Within r²SCAN, Ce4PuN5 in I4/mmm is found to have a states at Fermi level with spin-orbit coupling of 0.95 per eV per atom.